compound; symmetry; functional; shear modulus [GPa]; Young's modulus of elasticity [GPa]; observed
HfGeO4 (hafnium germanate); I41/a; r²SCAN; 104; 272; -
CsSnTeSe2; P-1; r2SCAN+rVV10; 9; 23; -
ErZrN2; R-3m; r²SCAN; 164; 397; -
ZrTl4S4; P-1; r2SCAN+rVV10; 16; 41; -
Sn2Ra3O7; I4/mmm; r²SCAN; 59; 151; -
Ir8TiNi7La16O48; P-1; r2SCAN+U; 53; 143; -
Bi4Cu4W7O32S; P1; r²SCAN; 34; 89; -
YMn2Si2; I4/mmm; r²SCAN; 90; 219; -
Na2Sb4O11; R-3c; r²SCAN; 75; 195; -
Ag8Se; I4/mmm; r2SCAN+rVV10; 26; 73; -
In2Ru; Fm-3m; r²SCAN; 36; 98; -
SiAs4Se8; P1; r2SCAN+rVV10; 14; 34; -
Pt3NdB; P4mm; r²SCAN; 66; 177; -
YZr3O; Pm-3m; r²SCAN; 49; 128; -
Tb2Te3 (terbium(III) telluride); Fddd; r2SCAN+rVV10; 24; 58; -
CdAuLa; P-62m; r²SCAN; 24; 64; -
tetragonal dichromium boride; -; GGA-PBEsol; 200; 495; -
L11 CuNi; -; r²SCAN; 81; 214; Cu0.5Ni0.5 (alloy, Fm-3m): Young's modulus = 200 GPa (film, homogeneous annealed foil, (111) texture, in-plane, microtensile test)
BiB3O6 (bismuth triborate); C2; r2SCAN+rVV10; 38; 92; -
Magnéli phase V5O9; -; r2SCAN+U+rVV10; 89; 233; -
HfPu6O12; R-3; r²SCAN; 68; 180; -
NdHf4N6; Cmcm; r²SCAN; 139; 346; -
Mo3MgS4; P-1; r²SCAN; 50; 127; -
CdSe (cadmium selenide); P63mc; r2SCAN+rVV10; 14; 40; CdSe (F-43m): Young's modulus = 53 GPa (film, on GaSb (211)B substrate, nanoindentation)
Ir2Bi5O12; C2/m; r²SCAN; 48; 127; -
Ni3Mg2O8; C2/m; r2SCAN+U; 63; 168; -
Zr5Co4Ni; C2/m; r²SCAN; 38; 103; -
Th3CaAs4; Pm-3m; r²SCAN; 51; 130; -
In16As15N; I-43m; r2SCAN+rVV10; 29; 75; -
GdNa3I6; C2; r2SCAN+rVV10; 8; 20; -
Zn6V; Fm-3m; r2SCAN+rVV10; 44; 114; -
GeSCl2; Pnna; r2SCAN+rVV10; 6; 13; -